Computed values

Calculations on BeLiP [P4/nmm] with r2SCAN yield a theoretical electronic band gap of 1.52 eV.
With HSE06, we obtain for TlCu3S2 [C2/m] a theoretical electronic band gap of 1.14 eV.
Calculations on CrTbB4 [Pbam] with HSE06 (remark: 4f levels left out) yield a theoretical electronic band gap of 0.00 eV.
With r2SCAN, we obtain for fcc Co (no spin) a theoretical electronic band gap of 0.00 eV. In experiments on Co (A1, Fm-3m), the band gap is 0 eV (metallic, no gap).
With HSE06, we obtain for ZrHf2N4 [Pnma] a theoretical electronic band gap of 0.54 eV.
With HSE06, we obtain for Sc2GeS [R-3m] a theoretical electronic band gap of 0.00 eV.
Calculations on HgCd2Te3 [Cc] with HSE06 yield a theoretical electronic band gap of 1.01 eV.
Calculations on ScBaNaSi2O7 [P21/m] with HSE06 yield a theoretical electronic band gap of 6.39 eV.
With r2SCAN+U, we obtain for MnSrP2O7 [P21/c] a theoretical electronic band gap of 4.39 eV.
With r2SCAN, we obtain for NbCoO4 [C2/m] a theoretical electronic band gap of 1.16 eV.
With G0W0 with spin-orbit coupling, we obtain for TlSeS [C2/c] a theoretical electronic band gap of 1.44 eV.
Calculations on BiBO3 [P21/c] with HSE06 yield a theoretical electronic band gap of 4.40 eV.
Calculations on Y3ONS2 [C2/m] with HSE06 yield a theoretical electronic band gap of 3.23 eV.
Calculations on Tl3BS3 [P21/m] with DD-RSH-CAM with spin-orbit coupling yield a theoretical electronic band gap of 1.50 eV.
With r2SCAN, we obtain for La3Rh2In3 [P-62m] a theoretical electronic band gap of 0.00 eV.
With r2SCANh, we obtain for Ga2MgPbN4 [I-42m] a theoretical electronic band gap of 1.54 eV.
With r2SCAN, we obtain for Ga4As3N [P-43m] a theoretical electronic band gap of 0.00 eV.
Calculations on MgLiCsS2 [I-4m2] with HSE06 yield a theoretical electronic band gap of 4.35 eV.
With HSE06, we obtain for RhFeCa3O6 [R-3c] a theoretical electronic band gap of 2.81 eV.
Calculations on MoCr3La2Sr2O12 [C2/m] with r2SCAN yield a theoretical electronic band gap of 0.10 eV.
With HSE06, we obtain for Zr3Y4O12 [P-1] a theoretical electronic band gap of 5.83 eV.
Calculations on Ru2Mg2O7 [I4122] with r2SCAN yield a theoretical electronic band gap of 0.62 eV.
With r2SCAN, we obtain for LaPt4B [P6/mmm] a theoretical electronic band gap of 0.00 eV.
Calculations on Li2CsSb [Fm-3m] with HSE06 yield a theoretical electronic band gap of 1.22 eV.